Calculations on a (100)-oriented surface of UPAs (P4/nmm) (film 3.8 angstroms in thickness) with MVS yield a largest spin moment on one atom of 1.839 μB.